{"compound": "adsorbate-free CoSi2(111) cut to expose an intact Si-Co-Si sandwich layer", "system": "B atom (in BF2; bonded to 2 F, and to Co of the surface) of reacted BF3 (split into BF2 (on Co) and F (on Si)), surface coverage 0.91 nm⁻²", "method": "r2SCAN+rVV10", "remark": "other products may be lower", "bond length d(B-F) [Å]": 1.34, "d(B–Co_surf) [Å]": 2.05, "z coordinate relative to the highest non-hydrogen atom of the slab without adsorbate [Å]": 1.6}
{"compound": "single Ta adatom on α-cristobalite SiO2(101) with 4.9 F per nm²", "system": "unreacted with the surface", "method": "r2SCAN+rVV10", "remark": "this method missed its lab check; rests on an intact structure that is metastable against reacting with the surface", "−E_ads, relative to the free atom (positive for stable adsorption) [eV]": 0.23}
{"compound": "perovskite-type LaScO3", "system": "film orientation: (110), biaxial strain: 0%, space group: P-1, axes: pseudocubic with a ≤ b, single domain, fixed strain, 0 K", "method": "LDA", "remark": "not checked against measurements", "orientationally averaged static dielectric constant": 30.0, "out-of-plane ε(0)": 30.3, "static ε_r (E ∥ a)": 31.0, "b-axis static dielectric constant": 29.7, "static permittivity parallel to the c axis": 29.3}
{"compound": "B6C", "space_group": "Cmcm", "method": "r2SCAN+rVV10//rev-vdW-DF2", "remark": "not checked against measurements", "enthalpy of formation [eV atom⁻¹]": -0.04}
{"compound": "gaseous B(vinyl)Cl2", "system": "name: dichloro(vinyl)borane", "method": "ωB97X-D3(BJ)", "ZPE correction [eV]": 1.357, "harmonic wavenumber of the lowest-frequency vibration [cm^-1]": 88, "highest vibrational frequency in the harmonic approximation [cm^-1]": 3246}
{"compound": "single gas-phase pair of neutral Tc atoms", "system": "lowest state found, E_int/V_nn, with V_nn the nuclear repulsion energy", "method": "scalar-relativistic r2SCAN", "remark": "not checked against measurements", "screening function χ at an internuclear separation of 0.3 Å": 0.123, "screening function χ at an internuclear separation of 0.35 Å": 0.0982, "screening function χ at an internuclear separation of 0.4 Å": 0.0787, "screening function χ at an internuclear separation of 0.45 Å": 0.0622, "screening function χ at an internuclear separation of 0.5 Å": 0.0501, "screening function χ at an internuclear separation of 0.6 Å": 0.0341}
{"compound": "thallium interstitial in amorphous Si3N4", "system": "q = +2, midgap Fermi level, mean over the most stable site in each supercell", "method": "r2SCAN", "remark": "not checked against measurements; a learned potential made the glass; charge or spin leaves the guest in some cells; the guest binds to a flaw of the glass in some cells; the glass settled further in some cells", "solution energy relative to bulk Tl [eV]": 3.49, "solution energy relative to a free thallium atom [eV]": 1.40}
{"compound": "clean Ru(0001) surface", "system": "surface Ru atom (bonded to 9 Ru, and to I of the adsorbate; level with the adsorbate-free surface's top heavy atom; one of 9 alike) beside reacted TiI4 (split into I3Ti (on Ru) and I (on Ru)), surface coverage 0.99 nm⁻²", "method": "PBEsol ΔSCF on r2SCAN+rVV10 geometries", "remark": "its lab check passed, but had no case like this; other products may be lower", "Ru 3d5/2 XPS peak position on a Fermi-referenced binding-energy scale calibrated with one measured line [eV]": 279.69, "Ru 3d5/2 chemical shift referenced to the substrate's own Ru 3d5/2 line [eV]": -0.30}
{"compound": "formation of the MoF5⁺/OH⁻ ion pair in electron collisions with free MoF5(OH) molecules", "method": "CCSD(T)//ωB97X-D3(BJ)", "remark": "not checked against measurements; some of this molecule's thresholds have a large triples correction", "0 K thermochemical limit for the reaction [eV]": 11.19}
{"compound": "gas-phase reaction Al(CH3CH(CH3)O)(CH3)2 → AlH(CH3)2 + CH3C(CH3)O", "method": "ωB97M-V//PBE0-D3(BJ)", "remark": "this method missed its lab check on main-group barriers; the saddle lies below the separated products", "ΔH‡_298 (single step) [kJ mol⁻¹]": 133.0}
{"compound": "SiO2 on (001) silicon", "system": "Si dangling bond (backed by three Si, a model of the Pb1 centre) with added S near the interface, d_int = 0.7 Å (in Si, from interface #2)", "method": "HISS", "remark": "one site in one model; a lower structure may be missing; the passivant also bonds to other atoms; the same calculation in HSE06 missed its lab check", "(+1/0) charge transition level above the Si VBM [eV]": 0.25, "(0/-1) charge transition level above the Si VBM [eV]": 0.78}
{"compound": "gaseous W(NH3)", "system": "name: amminetungsten", "method": "B2GP-PLYP-D3(BJ)//ωB97X-D3(BJ)", "remark": "not checked against measurements", "IE_v [eV]": 5.99, "first adiabatic ionization energy [eV]": 6.00, "adiabatic electron affinity (AEA) with the anion as a loose complex of fragments [eV]": 0.04, "VDE (fragmented anion, loosely held together) [eV]": 1.20}
{"compound": "MoO2Cl2 on hydroxyl-covered rutile SnO2 (110) with μ1-OH and bridging OH densities of 4.7 and 4.7 nm⁻², respectively", "system": "adsorbed as the whole molecule, 0.78 per square nanometre", "method": "HSE06-D3//r2SCAN+rVV10", "remark": "not checked against measurements; depends on the slab's thickness", "adsorbate binding energy E_b (more negative = stronger binding) [eV]": -1.10}
{"compound": "reduced-density amorphous InGaZnO4 (ρ = 4.75 g cm⁻³)", "system": "O atom (bonded to 1 Ga and 2 Zn; 2.99 Å from the defect) at interstitial H (charge -1; as H on metal; nearest metals Zn at 1.7 Å, In at 2.1 Å, Zn at 2.9 Å, In at 2.9 Å and Ga at 3.3 Å)", "method": "HSE06 on r2SCAN geometries", "remark": "such values missed their lab check; a learned potential made the glass; usually not the lowest form at this charge", "¹⁷O NMR quadrupolar coupling parameter C_Q [MHz]": 5.30}
{"compound": "Al3Hf", "space_group": "I4/mmm", "system": "Al vacancy, site of multiplicity 4 and symmetry -4m2, D022 structure", "method": "r2SCAN + dilute-defect thermodynamics with r2SCAN vibrations", "remark": "this method missed its lab check on diffusion in compounds", "base-10 logarithm of the equilibrium number of defects per lattice site at 400 °C in the stoichiometric compound": -19.3, "log10 c_eq (per lattice site) at 400 °C, Al-rich by 0.2 at.%": -22.6, "log10 c_eq (per lattice site) at 400 °C, Hf-rich by 0.2 at.%": -18.0}
{"compound": "interstitial H in amorphous In-Ga-Zn oxide (In:Ga:Zn = 5:1:6)", "system": "mean over sites, Fermi level at the conduction band minimum, against ½H2", "method": "HSE06 (relaxed in HSE06)", "remark": "a learned potential made the glass; not checked against measurements", "defect formation energy, q = +1 [eV]": -0.89, "formation energy E_form at net charge -1, using only hydride-type structures at net charge -1 [eV]": 1.17}
{"compound": "isolated W adatom on Mo(110) with 25% Co in the top layer", "method": "PBEsol", "remark": "the added element's arrangement is assumed", "exchange-reaction energy with a surface atom [eV]": -0.351}
{"compound": "single gas-phase pair of neutral Ni and Rh atoms", "system": "lowest-energy state found, classical scattering from the repulsive branch, as a function of c.m. collision energy", "method": "scalar-relativistic LDA", "remark": "not checked against measurements", "cross section for momentum transfer at an energy of 100 eV [Å²]": 3.78, "cross section for momentum transfer at an energy of 300 eV [Å²]": 2.44, "cross section for momentum transfer at an energy of 1000 eV [Å²]": 1.38, "cross section for momentum transfer at an energy of 3000 eV [Å²]": 0.758}
{"compound": "bare monoclinic ZrO2(-111)", "system": "reaction Hf(NMe2)4 → Hf(NMe2)3* + NMe2* (dissociative adsorption), 1.33 nm² cell", "method": "r2SCAN+rVV10", "remark": "not checked against measurements", "adsorption energy prior to reaction, negative for binding [eV]": -3.73, "overall reaction energy, from the separated reactants to the product [eV]": -3.23, "reaction energy relative to the separated reactants, product at the best site found [eV]": -4.01}
{"compound": "the gas-phase reaction Hf(CH3O)(MeCp)2(CH3) + cyclo[NHSiH2NHSiH2] → Hf(cyclo[NSiH2NHSiH2])(MeCp)2(CH3) + CH3OH", "system": "second reactant: a molecular model of a silazane ring of two Si; surface modeled: silicon nitride", "method": "ωB97X-D3(BJ)", "remark": "a structure keeps a stray imaginary mode", "reacting H-N bond distance in reactant 2 [Å]": 1.00, "Mayer bond order of the second reactant's reacting hydrogen–nitrogen bond": 0.96}
{"compound": "amorphous In-Ga-Zn-O (In:Ga:Zn = 4:1:1)", "system": "Ga atom (bonded to 5 O; 2.70 Å from the defect) at interstitial H (charge +1; as a hydroxyl; nearest metals In at 2.7 Å, Ga at 2.7 Å, In at 2.7 Å, In at 2.8 Å and In at 2.9 Å)", "method": "r2SCAN", "remark": "not checked against measurements; a learned potential made the glass; without the cell's charged background, about 0.2 eV higher per unit of positive charge; with the core hole its sign may differ", "initial-state Ga 1s core-level binding energy shift relative to the Ga average in the defect-free film [eV]": 0.00, "change in the atom's initial-state Ga 1s binding energy on introducing the defect [eV]": 0.12}
{"compound": "fcc Cu(111) / Si-terminated fluorite CoSi2(111) junction", "system": "listed bottom to top, common cell with 7:3 surface unit cells, peak strain 1.4%, successive crystals' close-packed directions rotated 11°", "method": "r2SCAN", "remark": "this method missed its lab check; an idealized interface", "work of adhesion between the lower Cu and the upper CoSi2 [J/m^2]": 2.64}
{"compound": "conversion of adsorbed ScBr3 and adsorbed AlH2 into adsorbed AlH2Br and adsorbed ScBr2 on Al/Sc-terminated Al3Sc(111)", "method": "harmonic transition-state theory on optB88-vdW//rev-vdW-DF2", "remark": "the same calculation in rev-vdW-DF2 missed its lab check on barriers", "log10 of the site-normalized forward rate constant in s⁻¹ at unit coverages, 200 °C": -3.6, "log10 of the site-normalized forward rate constant in s⁻¹ at unit coverages, 300 °C": -0.8, "log10 of the site-normalized forward rate constant in s⁻¹ at unit coverages, 400 °C": 1.2, "300 °C reverse rate constant per site at unit coverages, log10(k/s⁻¹)": 8.8}
{"compound": "the gas-phase ion-pair formation e⁻ + i-C3F7CN → (CF3)2CCN⁺ + F⁻ + e⁻", "system": "parent molecule: heptafluoroisobutyronitrile", "method": "r2SCAN-D4//ωB97X-D3(BJ)", "remark": "not checked against measurements", "0 K thermochemical limit for the reaction [eV]": 11.54}